First-principles data

CaV₂O₆ (C2/m, monoclinic)
functional: r2SCAN meta-GGA
volume: 14.2 A^3/atom

AlB2-type CrB₂
functional: BEEF-vdW
unit-cell parameter a: 2.961 angstrom
c lattice constant: 3.060 angstrom
expt.: a = 2.969, c = 3.066 Å (θ, AlB2 type)

GaCl₃ (C2/m, monoclinic)
functional: HSEsol
unit-cell parameter a: 12.592 angstrom
cell parameter along the b axis: 6.976 angstrom
c lattice constant: 7.320 angstrom
interaxial angle β: 127.71 °

brucite Mg(OH)2 (P-3m1)
functional: r2SCAN+D4
static εr: 7.2
expt.: static permittivity = 8.9 (brucite)